First-principles data

clean (001) face of HfO2 in the monoclinic phase, O atom (in O2; bonded to O, and to 2 Hf of the surface; O-O 1.40 Å, O-surface Hf 2.19 to 2.30 Å) of reacted O3 (split into O2 (on Hf) and O (on Hf and O)), surface concentration Γ = 0.95 nm⁻² by r²SCAN ΔSCF on r²SCAN+rVV10 geometries (remark: its lab check passed, but had no case like this; the surface is metastable, as it has a lower form; other products may be lower; less sure, as electrons probably drifted into a level that the hole pulls down) => binding energy E_b of the oxygen 1s level with respect to the vacuum level of the surface without adsorbates (calibrated to one measured line) 538.32 eV, O 1s chemical shift referenced to the substrate's own O 1s line 2.27 eV, O 1s XPS shift due to final-state effects, measured from the substrate's own peak -0.16 eV
(101) face of alpha-cristobalite SiO2 carrying 4.9 hydroxyls per square nanometre as single silanols, surface O atom (bonded to H and Si, and to Hf of the adsorbate; level with the adsorbate-free surface's top heavy atom) beside the adsorbed product of the step Hf-O-H* + SiH(NMe2)3 → Hf-O-SiH(NMe2)2* + HNMe2 (earlier: HfCl4 binds at O-H and loses Cl as HCl, then H2O replaces the grafted group's Cl with OH, releasing HCl (three times)), surface concentration Γ = 0.61 nm⁻² by HSE06 ΔSCF on r²SCAN+rVV10 geometries (remark: its lab check passed, but had no case like this; the product may have lower forms) => binding energy E_b of the oxygen 1s level with respect to the vacuum level of the surface without adsorbates (calibrated to one measured line) 539.50 eV, O 1s chemical shift referenced to the substrate's own O 1s line 1.55 eV
hydroxylated α-Al2O3(0001) (15.3 bridging OH/nm²), surface O atom (bonded to H, and to Sn of the adsorbate; 3.2 Å above the adsorbate-free surface's top heavy atom) beside reacted SnF4 (split into F3HOSn (with OH from the slab, on O) and F (on Al)), surface concentration Γ = 0.73 nm⁻² by HSE06 ΔSCF on r²SCAN+rVV10 geometries (remark: its lab check passed, but had no case like this; other products may be lower; less sure, as electrons probably drifted into a level that the hole pulls down) => binding energy E_b of the oxygen 1s level with respect to the vacuum level of the surface without adsorbates (calibrated to one measured line) 536.42 eV, O 1s chemical shift referenced to the substrate's own O 1s line 2.26 eV